Cd2Hg2Se3S (Pm) by SevenNet-0 (machine-learned potential) → lowest optical phonon at the zone centre (negative if imaginary) 21.72 cm⁻¹